With DFT-r2SCAN, we obtain for YPtZn₃ [P2₁/m] a 4d-projected local density of states at the Fermi level per eV per yttrium atom of 0.67, a 5d-projected local density of states at the Fermi level per eV per platinum atom of 0.16 and a 3d-projected local density of states at the Fermi level per eV per zinc atom of 0.008.